First-principles data

Calculations on Sr2MnSnCl8 (strontium manganese tin chloride) (P2/m) with r2SCAN+U+rVV10 shifted to the HSE06 gap yield a refractive index at 589 nm for light polarized at 40° to a of 1.82, a refractive index at 589 nm at 41° to the c axis of 1.86 and a refractive index along the b axis at 589 nm of 1.91.
With r2SCAN+rVV10 shifted to the HSE06 gap, we obtain for C14H12CuN4O4 (C2/c) a refractive index at 589 nm at 13° to the c axis of 1.67, a refractive index along the b axis at 589 nm of 1.74 and a refractive index at 589 nm for light polarized at 14° to a of 1.87.